Computed values

Formula  Symmetry  Method  Remark  Result
Tl2MgSiTe4  I-42m  r²SCAN  -  bulk modulus 24 GPa
Ag40ScSb7S32  Cm  r2SCANh  -  calculated band gap 1.5 eV
Ca2Bi2Se5  P-3m1  QSGW  -  calculated band gap 1.7 eV
MnZrO3(10-14)  R3c  r²SCAN  may be polar  surface energy 1.5 J/m2
Sc7Sb2Te2  Imm2  r²SCAN  -  bulk modulus 72 GPa
NiGa5  I4/mcm  r²SCAN  -  bulk modulus 91 GPa
tetragonal Zn2TiO4  -  an optimally tuned hybrid (PBE-based)  -  tuned share of exact exchange at short range 23.6 %; spread of the Wannier function that it's tuned on 1.06 Å²
Li9AgCd2  P-3m1  r2SCAN+rVV10  -  energy of formation -0.1 eV/atom
AgZn2BO4(120)  Pmn21  r2SCAN+rVV10  -  surface energy 1.0 J/m2
InSiS3  P-31m  HSE  -  calculated least direct gap 2.91 eV; calculated band gap with spin-orbit coupling 2.23 eV
Sn2SeS  Pmc21  r2SCAN+rVV10  -  density 5.57 g/cm³; energy above competing phases 5 meV/atom; cohesive energy 3.67 eV/atom
AgCd2ScSe2S2  Cm  G0W0@r2SCAN (with r2SCAN's spin-orbit coupling added)  -  calculated least direct gap by G0W0 with spin-orbit coupling 2.31 eV; calculated excess of the least direct gap over the band gap by G0W0 with spin-orbit coupling 0.00 eV
Ca4Cu3Si  Pmm2  r²SCAN  -  calculated band gap 0.0 eV
Sr4Mg4HgCo3(PO4)8  P1  r2SCANh  the magnetic order is undecided  largest atomic moment 2.61 μB; magnetisation 0.06 T; lead of parallel spins over the best other order -1 meV per magnetic atom
ScCrC2  P63/mmc  r2SCAN+rVV10  -  elongation of the equilibrium shape 1.15; flatness of the equilibrium shape 1; share of the equilibrium shape on its main form of face 40 %; mean surface energy of the equilibrium shape 2.36 J/m²; formation energy of a 5 nm particle -0.221 eV per atom; sphericity of the equilibrium shape 0.95
InSbSe3  R3m  rev-vdW-DF2  -  net moment 0.0 μB/atom
Ba2(CN2)F2  P-3m1  HSE  -  energy of formation -2.2 eV/atom
Mn3SiC  Cmcm  r²SCAN  -  largest atomic moment 2.42 μB; magnetisation 1.58 T; size of the spin polarisation at Fermi level 37 %; lead of parallel spins over the best other order 55 meV per magnetic atom
Ti2VC2  C2/m  r²SCAN  -  density 4.91 g/cm³; energy above competing phases 73 meV/atom; cohesive energy 6.62 eV/atom; states at Fermi level 0.37 per eV per atom
Y3GaN2(20-21)  P63/mmc  r2SCAN+rVV10  -  surface energy 1.4 J/m2
LaAl  Cmcm  r²SCAN  -  shear modulus 36 GPa; Young's modulus 88 GPa
Bi2AsS2  C2/m  r2SCAN+D4  -  shear modulus 22 GPa; Young's modulus 54 GPa
SrTbF5  P21/c  r²SCAN  -  energy of formation -4.4 eV/atom
K2TeO4  I4/mmm  HSE  -  calculated band gap 3.0 eV